{"compound": "amorphous GeSe2", "system": "reaction Se-Se + CH3OH → Se-OCH3 + H-Se of one molecule with one Se-Se bond, at one 2.31 Å bond picked for a low product, with the attacked Se bonded to 1 Se and 1 Ge, and the leaving Se to 1 Se and 1 Ge at an angle of 108° to the bond, with the molecule beside it, before it reacts", "method": "r2SCAN+rVV10", "remark": "a learned potential made the glass", "Bader charge on the attacked Se atom [e]": -0.14, "Bader charge q(Se) of the leaving atom [e]": -0.18, "net Bader charge on the reacting molecule's O [e]": -1.17, "partial charge (Bader) on the transferred H [e]": 0.59}
{"compound": "amorphous As2Se3", "system": "reaction Se-Se + HF → Se-F + H-Se of one molecule with one Se-Se bond, at one 2.35 Å bond picked for a low transition state, with the attacked Se bonded to 1 Se and 1 As, and the leaving Se to 1 Se and 1 As at an angle of 92° to the bond, at the transition state", "method": "r2SCAN+rVV10", "remark": "a learned potential made the glass; other bonds change too; the highest of 2 saddles; the attacked bond doesn't fully break; a higher saddle may lie on the way", "Bader charge on the attacked Se atom [e]": 0.00, "Bader charge q(Se) of the leaving atom [e]": 0.09, "net Bader charge on the reacting molecule's F [e]": -0.73, "partial charge (Bader) on the transferred H [e]": -0.01}